Q: What does HSE06 give for the oxygen–hafnium complex (O_i–Hf_In) in c-In2O3 (charge 0, spin 1/2, on the In site with 6 O at a mean 2.19 Å, about C1 symmetry, nucleus: In with 6 O at 2.13 to 2.27 Å, 3.11 Å from the atom with the most spin) (remark: this charge is never the stable one)?
A: The ¹¹⁵In nuclear quadrupole coupling constant is 171 MHz, the asymmetry parameter η is 0.07, the atomic spin population (Voronoi partitioning) is -0.003 electrons, the spin-up minus spin-down s occupation in the atom's PAW sphere is -0.002 electrons and the p-orbital spin population in the atom's PAW sphere is -0.002 electrons.